Simulation summary

1. aluminum nitride (AlN), Ge–O complex (Ge_Al–O_N), charge +1, spin 1/2, about Cs symmetry, nucleus: N with 1 Ge at 1.89 Å and 3 Al at 1.90 to 1.93 Å, 1.89 Å from the atom with the most spin, mean of 2 alike: PBEsol on HSE06 geometries (remark: this charge is never the stable one) a_iso(¹⁴N) 24.2 MHz, axial part b of the ¹⁴N hyperfine interaction (A∥ = a_iso + 2b) 4.23 MHz, ¹⁴N nuclear quadrupole coupling constant 1.82 MHz, Voronoi atomic spin population ρ 0.087 electrons
2. hexagonal boron nitride, B–Si complex (B_N–Si_B), at the measured lattice, charge 0, spin 1/2, about Cs symmetry, nucleus: N with 3 B at 1.43 to 1.46 Å, 2.54 Å from the atom with the most spin, mean of 2 alike: PBEsol on HSE06 geometries a_iso(¹⁴N) 1.60 MHz, axial part b of the ¹⁴N hyperfine interaction (A∥ = a_iso + 2b) 1.40 MHz, Voronoi atomic spin population ρ 0.026 electrons
3. gallium nitride (GaN), B–Li complex (B_Ga–Li_Ga), charge -1, spin 1/2, about C1 symmetry, nucleus: N with 1 B at 1.61 Å and 2 Ga at 2.01 to 2.02 Å, with the most spin: r²SCAN on HSE06 geometries (remark: in a test radical the isotropic part was over 25% off the all-electron value) a_iso(¹⁴N) 56.1 MHz, axial part b of the ¹⁴N hyperfine interaction (A∥ = a_iso + 2b) 36.4 MHz
4. β-Si3N4 [P63/m], vanadium (V, which isn't a vacancy) on Si's site, charge -2, spin 3/2, about Cs symmetry, nucleus: N with 2 Si at 1.66 Å and 1 V at 2.00 Å, 2.0 Å from the atom with the most spin: PBEsol on HSE06 geometries a_iso(¹⁴N) -3.92 MHz, axial part b of the ¹⁴N hyperfine interaction (A∥ = a_iso + 2b) -0.08 MHz, ¹⁴N nuclear quadrupole coupling constant 1.11 MHz, Voronoi atomic spin population ρ 0.054 electrons